Calculated properties

At the HSE06 hybrid DFT level, an O vacancy with added N near the interface of amorphous Al2O3 on amorphous InGaZn4O7 (1.9 Å into the amorphous Al2O3 from interface 1) (remark: one site in one model; a metastable level; includes a wider rearrangement of the stack; this method missed its lab check) shows a +4/+3 CTL referenced to the VBM of amorphous InGaZn4O7 of 1.87 eV.